KPO₃ [P2₁/c], vacant O site (Va(O)), 4e site (0.27, 0.55, 0.03) by DD-RSH-CAM (remark: further charges may be stable) => transition level above valence band (+2/0) 5.27 eV, transition level below conduction band (+2/0) 5.11 eV
TlTaS₃ [Pnma], H interstitial (Hᵢ) by HSE06 => transition level above valence band (+1/0) 1.09 eV, transition level below conduction band (+1/0) 0.00 eV